Simulation summary

- AlSBr [R3m, no. 160]: MS0 (remark: doubtful: it includes the strain energy of another functional's geometry) energy relative to the P21/m structure 22.41 meV/atom